## non-crystalline InGaZnO₄, In atom (with a share of the trapped electrons; neighbours O at 2.07, 2.19, 2.33 and 2.43 Å; nearest metal In at 2.92 Å; 2.65 Å from the defect) at interstitial H (charge -1; as a hydroxyl; nearest metals Zn at 2.4 Å, Ga at 2.6 Å, In at 2.6 Å, In at 2.9 Å and Zn at 3.2 Å)
LAK ΔSCF on r2SCAN geometries results
remark: not checked against measurements; a learned potential made the glass; it may ionize in a larger cell; metals trap two of the electrons, and in HSE06 such forms are almost never as stable as charge +1; includes a lasting rearrangement of the glass; without the cell's charged background, about 0.2 eV higher per unit of positive charge
In 3d binding energy relative to the average for indium in the defect-free film: -0.58 eV